{"formula": "monoclinic HfO2", "sg": "P21/c", "case": "Mg on Hf's site next to N on O's site, charge 0, at a 3-fold site of O, C1 symmetry", "xc": "HSE06 at r2SCAN's lattice", "length of the defect's N-O bond [angstrom]": 1.364}
{"formula": "quartz (silicon dioxide)", "sg": "#154", "case": "substitutional N impurity at the O site complexed with a substitutional Hf impurity at the Si site (N_O–Hf_Si), q = +2, point group C1", "xc": "PBEsol at r2SCAN's lattice", "length of the defect's N-O bond [angstrom]": 1.322}